Relaxed structures from a DFT study of these cases:
- a Ga vacancy with added H near the interface of Al2O3 on GaN(0001)
- a Ga vacancy near the interface of Al2O3 on GaN(0001)

They can include metastable forms and reference structures, such as a clean host or a free molecule. Learned potentials proposed many of the starting structures, and made any amorphous part.

A periodic cell (Al52Ga74H5N75O79, charge -2), relaxed in r2SCAN:
285
Lattice="11.4785 0 0 -0.4415 11.47 0 -0.3313 -0.3754 23.6772" pbc="T T T"
N 7.865 5.502 0.032
N 0.795 10.093 0.023
N 8.742 2.461 0.105
N 2.526 4.011 0.079
N 10.957 4.79 0.122
N 6.964 8.558 0.142
N 6.541 0.177 0.224
N 0.337 1.694 0.183
N 4.752 6.269 0.164
N 1.686 7.066 0.243
N 3.908 9.369 0.185
N 10.048 7.838 0.279
N 9.157 10.894 0.274
Ga 5.161 1.488 0.683
Ga 2.158 2.198 0.71
Ga 7.358 3.743 0.686
Ga 10.476 3.013 0.781
Ga 4.314 4.472 0.76
Ga 1.226 5.249 0.814
Ga 9.579 6.011 0.812
Ga 6.558 6.755 0.781
Ga 3.482 7.577 0.825
Ga 0.345 8.363 0.838
Ga 5.671 9.834 0.835
Ga 2.545 10.631 0.752
Ga 10.968 11.342 0.804
Ga 8.301 0.736 0.858
Ga 8.687 9.087 0.889
N 5.185 1.448 2.658
N 2.111 2.21 2.664
N 10.498 2.98 2.719
N 7.395 3.735 2.673
N 4.306 4.495 2.711
N 1.226 5.27 2.743
N 6.53 6.792 2.73
N 3.436 7.566 2.748
N 2.538 10.627 2.699
N 10.952 11.38 2.731
N 8.285 0.699 2.773
N 9.611 6.022 2.75
N 0.353 8.338 2.757
N 8.721 9.095 2.798
N 5.649 9.861 2.758
Ga 5.638 3.218 3.348
Ga 6.505 0.19 3.385
Ga 3.427 0.94 3.356
Ga 0.352 1.701 3.373
Ga 8.726 2.487 3.389
Ga 2.545 3.981 3.376
Ga 10.941 4.757 3.406
Ga 7.841 5.506 3.377
Ga 4.759 6.28 3.372
Ga 1.668 7.056 3.413
Ga 10.062 7.814 3.411
Ga 6.956 8.577 3.422
Ga 3.864 9.363 3.387
Ga 0.793 10.118 3.428
Ga 9.179 10.888 3.414
N 6.507 0.184 5.323
N 3.417 0.946 5.289
N 0.344 1.704 5.304
N 8.735 2.47 5.335
N 5.641 3.226 5.297
N 2.536 3.992 5.323
N 10.938 4.758 5.347
N 7.846 5.518 5.318
N 4.757 6.29 5.314
N 1.662 7.051 5.336
N 10.057 7.818 5.337
N 3.862 9.354 5.313
N 0.777 10.113 5.339
N 9.169 10.881 5.335
N 6.957 8.59 5.352
Ga 4.311 4.5 5.938
Ga 8.285 0.673 5.989
Ga 5.167 1.443 5.97
Ga 2.096 2.197 5.981
Ga 10.512 2.962 5.999
Ga 7.403 3.738 5.969
Ga 1.222 5.28 6.008
Ga 9.613 6.043 5.989
Ga 6.526 6.8 5.963
Ga 3.421 7.576 5.963
Ga 8.746 9.098 5.99
Ga 5.614 9.871 5.985
Ga 2.523 10.629 6.041
Ga 11.391 -0.089 6.056
Ga 0.346 8.351 6.075
N 11.289 0.002 7.908
N 8.242 0.673 7.935
N 5.169 1.48 7.908
N 2.091 2.202 7.935
N 7.402 3.741 7.916
N 4.314 4.513 7.881
N 9.574 6.022 7.93
N 6.531 6.811 7.905
N 3.425 7.567 7.905
N 0.316 8.207 7.935
N 8.752 9.089 7.933
N 5.645 9.869 7.926
N 2.643 10.662 7.894
N 10.503 2.993 7.95
N 1.228 5.241 7.971
Ga 8.737 2.444 8.532
Ga 5.627 3.233 8.515
Ga 2.564 3.966 8.532
Ga 4.753 6.309 8.487
Ga 6.981 8.62 8.517
Ga 3.817 9.384 8.523
Ga 6.473 0.205 8.56
Ga 3.393 0.888 8.558
Ga 0.331 1.632 8.59
Ga 10.9 4.774 8.566
Ga 7.833 5.527 8.557
Ga 1.647 7.09 8.56
Ga 10.098 7.814 8.569
Ga 9.219 10.888 8.558
H 0.803 9.94 9.642
N 4.77 6.322 10.416
N 6.452 0.261 10.536
N 3.386 0.923 10.545
N 8.727 2.454 10.485
N 5.616 3.25 10.46
N 2.596 3.968 10.504
N 7.796 5.527 10.531
N 6.979 8.662 10.461
N 3.849 9.364 10.489
N 9.19 10.886 10.533
N 0.325 1.633 10.617
N 10.868 4.747 10.562
N 1.694 7.015 10.579
N 10.049 7.746 10.551
N 0.79 9.993 10.674
Ga 7.383 3.714 11.046
Ga 1.22 5.207 10.993
Ga 10.47 2.927 11.118
Ga 4.362 4.564 11.063
Ga 6.498 6.869 11.064
Ga 3.475 7.586 11.085
Ga 8.766 9.109 11.08
Ga 5.617 9.919 11.055
Ga 8.262 0.668 11.17
Ga 5.099 1.532 11.191
Ga 2.096 2.201 11.153
Ga 0.319 8.194 11.247
Ga 2.548 10.609 11.18
Ga 9.522 6.017 11.256
Ga -0.538 11.278 11.264
H 8.294 0.645 12.711
O 1.118 5.002 12.842
O 6.571 7.373 12.842
O 7.308 3.359 12.886
O 4.785 4.81 12.91
O 3.869 7.506 12.902
O 9.064 8.965 12.928
O 5.33 9.984 12.887
O 4.663 2.03 13.005
O 1.833 2.409 13.004
O 10.409 2.994 13.085
O 9.022 6.13 13.14
O -0.259 10.707 13.089
O 2.56 10.827 13.087
O 0.213 7.841 13.177
Al 8.132 7.669 13.647
Al 5.615 3.363 13.751
Al 0.556 3.535 13.765
Al 5.288 8.371 13.798
Al 8.747 2.901 13.87
Al 4.016 6.064 13.927
Al 0.833 6.359 13.924
Al 4.156 10.865 13.95
Al 10.567 9.202 14.046
Al 1.131 11.137 14.271
Al 2.981 2.374 14.378
O 8.666 1.339 14.762
O -0.295 5.254 14.841
O 2.413 6.207 14.773
Al 9.341 5.738 14.904
O 6.964 8.613 14.857
O 5.553 0.464 14.985
O 4.134 3.659 14.995
O 4.248 9.405 14.987
O 5.074 6.85 15.076
O 9.641 7.625 15.112
O 3.084 0.748 15.199
O 0.437 0.784 15.152
O 6.641 2.98 15.239
O 8.97 4.019 15.178
O 0.728 9.637 15.231
O 9.453 10.246 15.219
O 1.425 3.128 15.318
Al 10.166 0.502 15.352
Al 7.031 1.175 15.577
O 7.524 5.938 15.668
Al 7.968 9.634 15.931
Al 6.497 7.317 16.124
Al 7.464 4.218 16.292
Al 4.506 0.845 16.481
Al 2.41 6.492 16.517
O 7.257 11.084 16.548
Al 0.678 1.983 16.588
Al -0.165 5.072 16.63
Al 4.345 3.976 16.723
Al 4.069 9.155 16.674
O 10.363 1.439 16.825
O 0.745 6.488 16.949
O 2.581 8.217 16.86
Al 0.98 9.12 16.886
O 9.724 5.829 16.971
Al 9.622 7.616 17.015
O 7.972 8.279 17.089
O 6.155 1.43 17.196
O 3.835 2.375 17.278
O 5.926 4.523 17.381
O 3.235 5.226 17.424
O 5.331 8.056 17.356
O 10.774 8.906 17.436
O 0.007 3.552 17.486
O 3.982 10.759 17.455
O 8.516 3.812 17.771
Al 9.59 2.458 18
Al 7.159 0.363 18.064
O 1.527 1.394 18.099
O 1.562 9.868 18.472
O 8.511 1.189 18.732
Al 9.064 5.36 18.693
Al 3.308 2.325 18.96
O 9.701 7.236 19.01
Al 5.075 7.681 19.069
Al 10.269 9.3 19.12
Al 1.535 -0.011 19.2
Al 5.896 4.64 19.207
O 5.914 10.803 19.247
O 2.139 3.68 19.336
O 8.681 10.128 19.343
O -0.627 11.023 19.306
Al 0.318 3.477 19.372
O 10.719 4.967 19.427
Al 2.935 5.322 19.375
O 4.654 6.016 19.425
O 3.752 8.822 19.414
Al 4.096 10.664 19.356
O 10.577 2.2 19.491
O 1.688 6.648 19.474
O 3.402 0.612 19.595
Al 1.949 8.455 19.647
Al 9.866 0.507 19.67
O 4.808 3.275 19.674
O 7.543 5.21 19.703
Al -0.187 6.67 19.807
O 6.504 8.098 19.935
Al 7.117 9.69 19.861
O 0.124 8.507 20.073
O 1.583 -0.27 21.13
O 6.737 2.097 21.332
O 0.541 3.635 21.301
O 3.052 5.132 21.299
O 3.982 10.628 21.319
O 9.321 0.635 21.4
O 3.402 2.29 21.549
O 5.81 4.779 21.523
O 10.784 6.318 21.546
O 2.047 8.665 21.464
Al 5.241 2.944 21.566
O 8.97 3.861 21.574
O 7.243 9.764 21.628
Al 3.166 0.463 21.685
Al 7.608 5.136 21.66
O 8.024 6.926 21.718
O 4.829 7.647 21.732
O 10.024 9.268 21.719
Al 0.481 9.601 21.766
Al 8.349 2.139 21.902
Al 2.236 3.646 21.877
Al 10.614 4.521 21.927
Al 6.634 8.074 21.893
Al 4.48 5.9 21.987
Al 3.669 9.012 22.017
Al 9.633 7.529 22.137
Al 8.766 10.484 22.14
H -0.017 1.299 22.84
H 6.245 -0.228 22.881
H 1.351 6.713 22.9
N 3.094 0.515 23.645
N 5.262 2.871 23.641

A periodic cell (Al52Ga74H5N75O79, charge -1, net moment 1 μB), relaxed in r2SCAN:
285
Lattice="11.4785 0 0 -0.4415 11.47 0 -0.3313 -0.3754 23.6772" pbc="T T T"
N 7.864 5.502 0.034
N 0.793 10.093 0.026
N 8.742 2.461 0.106
N 2.527 4.012 0.078
N 10.956 4.791 0.121
N 6.963 8.557 0.143
N 6.54 0.177 0.224
N 0.337 1.693 0.183
N 4.75 6.269 0.164
N 1.686 7.066 0.243
N 3.907 9.37 0.184
N 10.047 7.836 0.283
N 9.155 10.892 0.279
Ga 5.161 1.488 0.676
Ga 2.159 2.199 0.703
Ga 7.358 3.743 0.679
Ga 2.545 10.632 0.744
Ga 10.476 3.014 0.772
Ga 4.313 4.474 0.756
Ga 1.225 5.25 0.807
Ga 9.579 6.009 0.807
Ga 6.557 6.755 0.775
Ga 3.481 7.578 0.82
Ga 0.344 8.362 0.832
Ga 5.67 9.833 0.828
Ga 10.967 11.342 0.797
Ga 8.3 0.736 0.851
Ga 8.685 9.085 0.885
N 5.188 1.449 2.656
N 2.115 2.212 2.662
N 10.502 2.981 2.716
N 7.398 3.735 2.672
N 4.309 4.496 2.711
N 1.228 5.271 2.741
N 9.614 6.021 2.75
N 6.531 6.792 2.729
N 3.437 7.568 2.748
N 2.542 10.629 2.697
N 10.955 11.381 2.731
N 8.287 0.699 2.772
N 0.355 8.336 2.757
N 8.722 9.093 2.799
N 5.65 9.861 2.757
Ga 3.432 0.942 3.346
Ga 5.641 3.22 3.339
Ga 6.506 0.19 3.374
Ga 0.358 1.706 3.353
Ga 8.729 2.489 3.376
Ga 2.549 3.984 3.368
Ga 10.944 4.758 3.397
Ga 7.843 5.506 3.367
Ga 4.761 6.282 3.365
Ga 1.672 7.055 3.406
Ga 10.064 7.811 3.401
Ga 6.956 8.575 3.412
Ga 3.867 9.364 3.378
Ga 0.8 10.114 3.408
Ga 9.178 10.886 3.393
N 6.516 0.183 5.318
N 3.424 0.949 5.286
N 0.354 1.705 5.299
N 8.744 2.47 5.328
N 5.646 3.228 5.293
N 2.541 3.993 5.32
N 10.945 4.755 5.345
N 7.851 5.519 5.313
N 4.759 6.294 5.312
N 1.664 7.053 5.337
N 10.062 7.815 5.333
N 6.962 8.591 5.348
N 3.863 9.358 5.312
N 0.787 10.109 5.334
N 9.179 10.879 5.33
Ga 4.317 4.504 5.93
Ga -0.074 -0.09 5.959
Ga 8.291 0.677 5.965
Ga 5.178 1.448 5.958
Ga 2.11 2.204 5.973
Ga 10.518 2.965 5.983
Ga 7.41 3.739 5.957
Ga 1.228 5.279 6.003
Ga 9.616 6.038 5.978
Ga 6.53 6.797 5.954
Ga 3.425 7.578 5.959
Ga 8.748 9.089 5.976
Ga 5.62 9.869 5.972
Ga 2.537 10.636 6.023
Ga 0.346 8.341 6.06
N 11.253 0.063 7.858
N 8.287 0.664 7.917
N 5.192 1.475 7.899
N 2.112 2.212 7.934
N 10.524 2.961 7.945
N 7.42 3.735 7.904
N 4.322 4.517 7.874
N 9.587 6.007 7.923
N 6.537 6.807 7.898
N 3.425 7.575 7.905
N 0.31 8.24 7.934
N 8.756 9.077 7.925
N 5.638 9.87 7.915
N 2.621 10.682 7.89
N 1.231 5.252 7.971
Ga 6.496 0.196 8.545
Ga 8.744 2.445 8.535
Ga 5.641 3.239 8.504
Ga 2.58 3.983 8.541
Ga 4.758 6.311 8.487
Ga 6.974 8.61 8.512
Ga 3.809 9.39 8.527
Ga 3.419 0.905 8.57
Ga 0.384 1.687 8.634
Ga 10.912 4.766 8.569
Ga 7.84 5.523 8.556
Ga 1.647 7.105 8.564
Ga 10.1 7.795 8.575
Ga 9.184 10.848 8.579
H 0.845 9.914 9.666
N 5.635 3.256 10.436
N 4.78 6.32 10.415
N 6.489 0.246 10.501
N 3.405 0.929 10.547
N 8.742 2.447 10.479
N 2.606 3.969 10.511
N 7.81 5.526 10.524
N 6.992 8.658 10.45
N 3.855 9.371 10.486
N 9.219 10.876 10.525
N 0.355 1.633 10.632
N 10.878 4.74 10.555
N 1.699 7.021 10.574
N 10.063 7.74 10.551
N 0.81 9.992 10.693
Ga 7.394 3.714 11.047
Ga 1.23 5.211 10.993
Ga 5.634 9.916 11.044
Ga 10.478 2.927 11.129
Ga 4.379 4.558 11.065
Ga 6.51 6.865 11.065
Ga 3.485 7.587 11.081
Ga 8.777 9.098 11.087
Ga 8.28 0.662 11.167
Ga 5.151 1.521 11.162
Ga 2.134 2.21 11.207
Ga 2.568 10.621 11.207
Ga 9.531 6.011 11.264
Ga 0.328 8.191 11.268
Ga -0.519 11.276 11.29
H 8.322 0.615 12.703
O 1.098 5.026 12.836
O 6.585 7.377 12.837
O 4.808 1.932 12.947
O 7.319 3.374 12.879
O 4.767 4.777 12.919
O 3.882 7.506 12.892
O 9.075 8.969 12.927
O 5.352 9.989 12.873
O 1.836 2.454 13.055
O 10.394 3 13.079
O 9.031 6.13 13.138
O -0.251 10.721 13.098
O 2.569 10.852 13.106
O 0.221 7.856 13.186
Al 5.604 3.312 13.738
Al 8.144 7.673 13.655
Al 0.505 3.587 13.783
Al 5.299 8.374 13.797
Al 8.731 2.902 13.878
Al 4.023 6.065 13.917
Al 0.834 6.373 13.935
Al 4.187 10.883 13.923
Al 10.57 9.213 14.063
Al 1.133 11.16 14.3
Al 2.831 2.418 14.541
O 8.641 1.334 14.753
O -0.299 5.238 14.827
O 2.421 6.199 14.765
Al 9.334 5.735 14.91
O 6.966 8.615 14.855
O 5.516 0.468 15.017
O 4.111 3.606 15.002
O 4.256 9.414 14.968
O 5.079 6.849 15.066
O 9.644 7.623 15.109
O 0.402 0.805 15.157
O 6.636 2.981 15.234
O 8.973 4.012 15.186
O 0.716 9.655 15.239
O 9.44 10.245 15.221
O 3.015 0.774 15.251
Al 10.134 0.503 15.36
O 1.342 3.165 15.369
Al 7.008 1.177 15.588
O 7.526 5.937 15.66
Al 7.957 9.637 15.942
Al 6.497 7.315 16.123
Al 7.459 4.218 16.292
Al 4.479 0.846 16.501
Al 2.413 6.49 16.512
Al 0.614 1.966 16.629
Al -0.168 5.047 16.626
O 7.243 11.091 16.554
Al 4.347 3.968 16.729
Al 4.065 9.156 16.656
O 10.316 1.418 16.847
O 2.573 8.22 16.844
O 0.748 6.461 16.929
Al 0.979 9.133 16.892
O 9.727 5.824 16.965
Al 9.622 7.61 17.016
O 7.97 8.272 17.087
O 6.137 1.439 17.208
O 3.813 2.379 17.296
O 5.323 8.056 17.347
O 5.923 4.526 17.378
O 3.237 5.223 17.418
O 10.775 8.899 17.437
O -0.046 3.535 17.51
O 3.966 10.752 17.455
O 8.501 3.816 17.776
Al 9.569 2.461 18.024
Al 7.144 0.37 18.075
O 1.489 1.386 18.108
O 1.558 9.868 18.48
Al 9.06 5.361 18.695
O 8.488 1.193 18.757
Al 3.32 2.336 18.99
O 9.698 7.23 19.005
Al 5.068 7.681 19.062
Al 10.261 9.296 19.12
Al 1.522 -0.012 19.209
Al 5.896 4.646 19.206
O 5.899 10.798 19.247
O 2.131 3.681 19.337
O 8.671 10.123 19.34
O -0.638 11.015 19.317
Al 0.307 3.467 19.387
O 10.709 4.962 19.445
Al 2.927 5.325 19.372
O 4.648 6.016 19.423
O 3.743 8.816 19.418
Al 4.083 10.657 19.354
O 10.56 2.194 19.511
O 1.679 6.647 19.467
O 3.392 0.612 19.594
Al 9.854 0.5 19.676
O 4.814 3.279 19.679
O 7.539 5.214 19.707
Al 1.941 8.451 19.651
Al -0.192 6.667 19.811
O 6.496 8.096 19.933
Al 7.106 9.69 19.861
O 0.116 8.504 20.076
O 1.578 -0.271 21.135
O 6.733 2.092 21.339
O 0.537 3.628 21.308
O 3.047 5.135 21.299
O 3.974 10.626 21.317
O 9.315 0.629 21.408
O 3.399 2.292 21.541
O 5.807 4.78 21.529
O 2.039 8.661 21.468
Al 5.243 2.947 21.568
O 8.964 3.86 21.577
O 10.784 6.32 21.552
O 7.236 9.762 21.63
Al 3.163 0.463 21.679
Al 7.605 5.136 21.657
O 8.021 6.926 21.72
O 4.826 7.647 21.736
O 10.019 9.266 21.726
Al 0.473 9.599 21.764
Al 8.347 2.136 21.898
Al 2.233 3.649 21.875
Al 10.609 4.522 21.921
Al 6.629 8.072 21.889
Al 4.476 5.901 21.984
Al 3.664 9.01 22.013
Al 9.63 7.529 22.138
Al 8.759 10.48 22.142
H -0.017 1.298 22.84
H 6.245 -0.227 22.88
H 1.351 6.715 22.9
N 3.094 0.517 23.644
N 5.26 2.871 23.643

A periodic cell (Al52Ga74H5N75O79, charge -1, net moment 1 μB), relaxed in r2SCAN:
285
Lattice="11.4785 0 0 -0.4415 11.47 0 -0.3313 -0.3754 23.6772" pbc="T T T"
N 7.868 5.503 0.032
N 0.797 10.095 0.023
N 8.746 2.463 0.103
N 2.53 4.012 0.076
N 10.96 4.792 0.118
N 6.967 8.559 0.142
N 6.545 0.179 0.222
N 0.34 1.695 0.18
N 4.754 6.27 0.162
N 1.69 7.068 0.241
N 3.91 9.371 0.184
N 10.051 7.838 0.28
N 9.158 10.893 0.274
Ga 5.165 1.489 0.673
Ga 2.161 2.2 0.702
Ga 7.362 3.744 0.677
Ga 2.547 10.633 0.743
Ga 8.305 0.738 0.85
Ga 10.48 3.016 0.771
Ga 4.317 4.475 0.754
Ga 1.228 5.251 0.804
Ga 9.583 6.011 0.806
Ga 6.561 6.756 0.774
Ga 3.485 7.578 0.817
Ga 0.347 8.364 0.83
Ga 5.676 9.835 0.826
Ga 10.97 11.344 0.794
Ga 8.69 9.087 0.883
N 5.191 1.45 2.655
N 2.117 2.212 2.661
N 10.505 2.983 2.713
N 7.4 3.737 2.67
N 4.312 4.497 2.709
N 1.231 5.273 2.737
N 9.617 6.024 2.747
N 6.535 6.794 2.727
N 3.442 7.569 2.746
N 2.543 10.63 2.7
N 10.957 11.384 2.726
N 8.291 0.701 2.769
N 0.358 8.339 2.754
N 8.727 9.097 2.797
N 5.655 9.863 2.756
Ga 3.435 0.946 3.336
Ga 5.645 3.223 3.336
Ga 6.514 0.193 3.371
Ga 0.357 1.705 3.361
Ga 8.733 2.491 3.375
Ga 2.55 3.986 3.364
Ga 10.946 4.759 3.395
Ga 7.848 5.508 3.366
Ga 4.766 6.281 3.361
Ga 1.673 7.056 3.401
Ga 10.067 7.814 3.4
Ga 6.964 8.576 3.41
Ga 3.873 9.363 3.367
Ga 0.792 10.119 3.408
Ga 9.185 10.891 3.401
N 6.518 0.187 5.314
N 3.428 0.946 5.288
N 0.353 1.709 5.298
N 8.744 2.475 5.324
N 5.647 3.228 5.291
N 2.543 3.992 5.316
N 10.945 4.762 5.34
N 7.853 5.522 5.311
N 4.763 6.295 5.309
N 1.669 7.052 5.332
N 10.067 7.82 5.331
N 6.967 8.592 5.346
N 3.871 9.359 5.312
N 0.782 10.115 5.333
N 9.183 10.885 5.329
Ga 5.185 1.45 5.949
Ga 4.315 4.504 5.927
Ga 2.535 10.633 5.934
Ga -0.085 -0.075 6.041
Ga 8.299 0.68 5.971
Ga 2.099 2.207 5.97
Ga 10.518 2.969 5.987
Ga 7.413 3.742 5.954
Ga 1.227 5.278 5.999
Ga 9.619 6.045 5.979
Ga 6.534 6.8 5.953
Ga 3.427 7.571 5.953
Ga 8.757 9.101 5.978
Ga 5.635 9.873 5.961
Ga 0.35 8.342 6.056
N 11.346 -0.007 7.91
N 8.267 0.672 7.917
N 5.158 1.449 7.896
N 2.097 2.205 7.929
N 10.51 2.994 7.941
N 7.406 3.739 7.901
N 4.315 4.51 7.87
N 9.588 6.035 7.922
N 6.536 6.816 7.895
N 3.428 7.566 7.901
N 0.345 8.245 7.933
N 8.759 9.098 7.923
N 5.618 9.879 7.909
N 2.589 10.649 7.881
N 1.231 5.245 7.965
H 1.637 10.37 8.16
Ga 6.504 0.204 8.548
Ga 8.742 2.448 8.524
Ga 5.633 3.231 8.497
Ga 2.567 3.975 8.536
Ga 7.844 5.531 8.548
Ga 4.765 6.3 8.484
Ga 6.988 8.623 8.504
Ga 3.854 9.342 8.539
Ga 9.251 10.889 8.546
Ga 3.403 0.946 8.583
Ga 0.332 1.65 8.595
Ga 10.902 4.777 8.564
Ga 1.647 7.085 8.565
Ga 10.117 7.829 8.567
N 5.627 3.251 10.429
N 4.777 6.32 10.412
N 6.991 8.661 10.443
N 6.474 0.248 10.503
N 3.392 0.92 10.543
N 8.733 2.454 10.472
N 2.603 3.964 10.507
N 7.806 5.527 10.517
N 10.06 7.745 10.543
N 3.851 9.37 10.484
N 9.2 10.889 10.517
N 0.341 1.651 10.622
N 10.873 4.75 10.554
N 1.699 7.013 10.574
N 0.803 9.992 10.925
Ga 7.388 3.716 11.04
Ga 1.225 5.204 10.994
Ga 5.641 9.916 11.043
Ga 10.468 2.937 11.118
Ga 4.373 4.556 11.061
Ga 6.51 6.867 11.056
Ga 3.48 7.579 11.086
Ga 8.782 9.11 11.075
Ga 8.272 0.67 11.159
Ga 5.141 1.524 11.166
Ga 2.113 2.208 11.199
Ga 2.58 10.618 11.241
Ga -0.11 -0.157 11.251
Ga 9.526 6.016 11.256
Ga 0.32 8.17 11.272
H 8.299 0.632 12.697
O 1.104 5.013 12.838
O 6.591 7.373 12.828
O 4.795 1.947 12.946
O 7.314 3.379 12.875
O 4.766 4.779 12.911
O 3.883 7.503 12.893
O 9.084 8.969 12.919
O 5.364 9.975 12.87
O 1.835 2.442 13.051
O 10.389 2.999 13.074
O 9.033 6.129 13.134
O -0.23 10.721 13.085
O 2.602 10.866 13.132
O 0.215 7.835 13.199
Al 8.151 7.673 13.645
Al 5.605 3.32 13.735
Al 0.502 3.574 13.778
Al 5.31 8.357 13.796
Al 8.728 2.902 13.87
Al 4.021 6.059 13.918
Al 0.835 6.357 13.941
Al 4.216 10.863 13.931
Al 10.579 9.2 14.059
Al 1.149 11.17 14.308
Al 2.838 2.423 14.533
O 8.638 1.336 14.751
O -0.301 5.23 14.827
O 2.423 6.194 14.767
O 6.974 8.608 14.849
Al 9.334 5.733 14.907
O 5.513 0.473 15.015
O 4.11 3.619 15.001
O 4.278 9.403 14.975
O 0.394 0.807 15.137
O 5.088 6.841 15.06
O 9.647 7.622 15.107
O 6.631 2.982 15.233
O 8.97 4.009 15.181
O 0.725 9.662 15.238
O 9.446 10.245 15.209
O 3.002 0.79 15.272
Al 10.13 0.504 15.356
O 1.344 3.165 15.364
Al 7.007 1.179 15.586
O 7.53 5.934 15.662
Al 7.964 9.634 15.934
Al 6.504 7.312 16.122
Al 7.461 4.216 16.291
Al 4.476 0.849 16.503
Al 2.413 6.489 16.514
O 7.247 11.088 16.545
Al 0.62 1.962 16.62
Al -0.167 5.043 16.624
Al 4.351 3.973 16.728
Al 4.07 9.152 16.661
O 10.322 1.414 16.843
O 2.575 8.219 16.841
O 0.748 6.456 16.928
Al 0.984 9.136 16.891
O 9.728 5.822 16.964
Al 9.626 7.608 17.014
O 7.974 8.273 17.084
O 6.14 1.434 17.207
O 3.821 2.385 17.3
O 5.328 8.049 17.347
O 5.927 4.527 17.378
O 3.241 5.226 17.421
O 10.779 8.9 17.432
O -0.044 3.531 17.507
O 3.969 10.751 17.453
O 8.505 3.813 17.775
Al 9.576 2.46 18.019
Al 7.15 0.365 18.069
O 1.491 1.381 18.099
O 1.563 9.868 18.478
Al 9.064 5.358 18.692
O 8.494 1.19 18.75
Al 3.331 2.339 18.995
O 9.702 7.23 19.001
Al 5.073 7.679 19.063
Al 10.265 9.296 19.117
Al 1.526 -0.011 19.204
Al 5.901 4.646 19.206
O 5.904 10.796 19.243
O 2.135 3.679 19.336
O 8.675 10.122 19.337
O -0.634 11.013 19.315
Al 0.311 3.465 19.384
O 10.714 4.961 19.441
Al 2.93 5.325 19.372
O 4.652 6.015 19.426
O 3.747 8.815 19.413
Al 4.087 10.657 19.352
O 10.565 2.192 19.509
O 1.683 6.647 19.465
O 3.397 0.614 19.591
Al 1.945 8.452 19.649
Al 9.858 0.499 19.672
O 4.821 3.28 19.681
O 7.544 5.214 19.705
Al -0.188 6.667 19.808
O 6.501 8.095 19.932
Al 7.11 9.689 19.859
O 0.12 8.504 20.073
O 1.582 -0.269 21.132
O 6.737 2.092 21.339
O 0.541 3.628 21.306
O 3.05 5.135 21.297
O 3.977 10.627 21.315
O 9.318 0.629 21.404
O 3.403 2.292 21.538
O 5.813 4.781 21.528
O 10.787 6.32 21.549
O 2.044 8.662 21.466
Al 5.248 2.948 21.569
O 8.969 3.861 21.575
O 7.24 9.763 21.627
Al 3.166 0.463 21.678
Al 7.61 5.137 21.656
O 8.025 6.927 21.718
O 4.83 7.649 21.735
O 10.024 9.267 21.722
Al 0.477 9.601 21.761
Al 8.352 2.137 21.897
Al 2.236 3.648 21.873
Al 10.613 4.523 21.919
Al 6.634 8.073 21.888
Al 4.481 5.902 21.981
Al 3.667 9.011 22.012
Al 9.634 7.529 22.136
Al 8.763 10.48 22.139
H -0.012 1.301 22.836
H 6.249 -0.225 22.879
H 1.355 6.717 22.898
N 3.097 0.517 23.643
N 5.264 2.873 23.641
